Calculated properties

RPBE-D3//r²SCAN+rVV10 run on adsorbed SiH3 on TMS-capped α-cristobalite SiO2(101), 2.4 O-TMS/nm² and 2.4 OH/nm², coverage 0.61 per nm², reacted: split into SiCH5 (with CH3 from the surface, unbound) and H (on Si), 1 Si-H bond opened (remark: not checked against measurements; one of several forms of this termination; other products may be lower) finished: reactive adsorption energy from the gas (negative if exothermic) = -0.25 eV
r²SCAN+rVV10 run on SiH3 adsorbate on a bare silicon (100) substrate, p(2×2) buckled-dimer surface, coverage 0.85 per nm², reacted: split into SiH (on Si) and 2 × H (on Si), 2 Si-H bonds opened (remark: this method missed its lab check; other products may be lower) finished: reactive adsorption energy from the gas (negative if exothermic) = -3.65 eV